Computed values

According to DFT (r2SCAN), Zn-site Ga (site 3 of 3) in ordered ZnS0.4Se0.6 in Cm (1 of 15 replaced) has a lattice constant a of 6.827 Å, a lattice constant b of 19.82 Å, a lattice constant c of 3.935 Å, a mean distance from the doped site to its 4 nearest neighbours of 2.543 Å and a change in volume per atom of 1.575 %.